DFT results

compound & space group & method & result \\
\hline
K2SrNb6Cl18 & R-3 & r²SCAN & mean K Bader volume 23.2 Å3; mean Sr Bader volume 19.4 Å3; mean Nb Bader volume 13.8 Å3; mean Cl Bader volume 28.7 Å3 \\
NaBaYWO6 & F-43m & r²SCAN & mean Na Bader volume 10.0 Å3; mean Ba Bader volume 22.5 Å3; mean Y Bader volume 11.9 Å3; mean W Bader volume 8.5 Å3; mean O Bader volume 15.0 Å3 \\
TiTa2AlC2 & P63/mmc & r²SCAN & mean Ti Bader volume 7.9 Å3; mean Ta Bader volume 14.9 Å3; mean Al Bader volume 16.5 Å3; mean C Bader volume 11.7 Å3 \\
Fe2Ni & P-3m1 & r²SCAN & mean Fe Bader volume 11.4 Å3; mean Ni Bader volume 11.7 Å3 \\
Rb2KPaF8 & I-4m2 & r²SCAN & mean Rb Bader volume 24.9 Å3; mean K Bader volume 19.8 Å3; mean Pa Bader volume 14.9 Å3; mean F Bader volume 15.9 Å3 \\
Ba3Ca2Au4Zn2 & P-3m1 & r²SCAN & mean Ba Bader volume 28.8 Å3; mean Ca Bader volume 17.6 Å3; mean Au Bader volume 41.7 Å3; mean Zn Bader volume 22.6 Å3 \\
YCu2F6 & C2/m & r²SCAN+U & mean Y Bader volume 12.1 Å3; mean Cu Bader volume 11.4 Å3; mean F Bader volume 14.5 Å3 \\
SrCa2HgF8 & Pmmm & r²SCAN & mean Sr Bader volume 15.8 Å3; mean Ca Bader volume 11.6 Å3; mean Hg Bader volume 17.4 Å3; mean F Bader volume 14.4 Å3 \\
La3CrC3 & Cmcm & r²SCAN & mean La Bader volume 21.9 Å3; mean Cr Bader volume 13.6 Å3; mean C Bader volume 17.7 Å3 \\
BaTaSe3 & P63/mmc & r²SCAN+rVV10 & mean Ba Bader volume 27.4 Å3; mean Ta Bader volume 13.3 Å3; mean Se Bader volume 29.9 Å3 \\
CaAgIn2 & Cmcm & r²SCAN & mean Ca Bader volume 15.2 Å3; mean Ag Bader volume 25.1 Å3; mean In Bader volume 28.0 Å3 \\
Ac2PaNpN6 & P21/c & r²SCAN & mean Ac Bader volume 22.0 Å3; mean Pa Bader volume 15.9 Å3; mean Np Bader volume 13.8 Å3; mean N Bader volume 14.3 Å3 \\
Chevrel-phase SnMo6Se8 & - & r²SCAN & mean Sn Bader volume 23.8 Å3; mean Mo Bader volume 14.2 Å3; mean Se Bader volume 26.3 Å3 \\
YNi3AuB & P6/mmm & r²SCAN & mean Y Bader volume 14.5 Å3; mean Ni Bader volume 12.8 Å3; mean Au Bader volume 20.2 Å3; mean B Bader volume 7.8 Å3 \\
Ba7Sr8 & P42/mnm & r²SCAN & mean Ba Bader volume 60.6 Å3; mean Sr Bader volume 63.2 Å3 \\
Sr6Zn5Al & Cmmm & r²SCAN & mean Sr Bader volume 22.0 Å3; mean Zn Bader volume 36.5 Å3; mean Al Bader volume 41.5 Å3 \\
Ti4ZnInC2 & P-6m2 & r²SCAN & mean Ti Bader volume 10.2 Å3; mean Zn Bader volume 22.1 Å3; mean In Bader volume 25.3 Å3; mean C Bader volume 13.4 Å3 \\
B20 PtAl & - & r²SCAN & mean Pt Bader volume 24.0 Å3; mean Al Bader volume 5.0 Å3 \\
Ca8PtZn2 & C2/m & r²SCAN & mean Ca Bader volume 19.5 Å3; mean Pt Bader volume 63.6 Å3; mean Zn Bader volume 58.9 Å3 \\
Sr2Cu3O2Se2 & I4/mmm & r²SCAN & mean Sr Bader volume 16.8 Å3; mean Cu Bader volume 12.6 Å3; mean O Bader volume 12.7 Å3; mean Se Bader volume 26.6 Å3 \\
SrRh6GeSb3 & P-6m2 & r²SCAN & mean Sr Bader volume 17.0 Å3; mean Rh Bader volume 17.7 Å3; mean Ge Bader volume 12.4 Å3; mean Sb Bader volume 19.6 Å3 \\
MgTaNbO6 & P21212 & r²SCAN & mean Mg Bader volume 4.7 Å3; mean Ta Bader volume 9.2 Å3; mean Nb Bader volume 9.2 Å3; mean O Bader volume 13.2 Å3 \\
Y3Ni4In2 & C2/m & r²SCAN & mean Y Bader volume 16.4 Å3; mean Ni Bader volume 19.3 Å3; mean In Bader volume 23.6 Å3 \\
ZrMnSb2 & P-3m1 & r²SCAN & mean Zr Bader volume 16.3 Å3; mean Mn Bader volume 13.7 Å3; mean Sb Bader volume 32.1 Å3 \\
CaYCo4Ge4 & P4/mmm & r²SCAN & mean Ca Bader volume 13.0 Å3; mean Y Bader volume 15.0 Å3; mean Co Bader volume 13.9 Å3; mean Ge Bader volume 18.8 Å3 \\
EuOI & P4/nmm & r²SCAN+rVV10 & mean Eu Bader volume 16.7 Å3; mean O Bader volume 12.8 Å3; mean I Bader volume 43.9 Å3 \\
BaPdSn4 & Cmcm & r²SCAN & mean Ba Bader volume 26.8 Å3; mean Pd Bader volume 21.9 Å3; mean Sn Bader volume 28.1 Å3 \\
SrScOsO6 & P312 & r²SCAN & mean Sr Bader volume 17.8 Å3; mean Sc Bader volume 8.4 Å3; mean Os Bader volume 9.4 Å3; mean O Bader volume 15.5 Å3 \\
Gd2Co2Hg & Cmmm & r²SCAN & mean Gd Bader volume 18.7 Å3; mean Co Bader volume 17.9 Å3; mean Hg Bader volume 31.6 Å3 \\
Cs2RbPuCl6 & P21/c & r²SCAN+U & mean Cs Bader volume 41.0 Å3; mean Rb Bader volume 28.3 Å3; mean Pu Bader volume 20.4 Å3; mean Cl Bader volume 38.2 Å3 \\
FeCo2Ir & P4/mmm & r²SCAN & mean Fe Bader volume 10.1 Å3; mean Co Bader volume 10.7 Å3; mean Ir Bader volume 17.7 Å3 \\
Ag3F & Pmm2 & r²SCAN & mean Ag Bader volume 17.6 Å3; mean F Bader volume 11.4 Å3 \\